DFT results

rev-vdW-DF2 predicts that AlBN2 [Cm] (+1% biaxial strain in the (001) plane) has a longest distance from Al to its first shell of neighbours of 1.933 Å and a strain normal to the (001) plane of -0.290 %.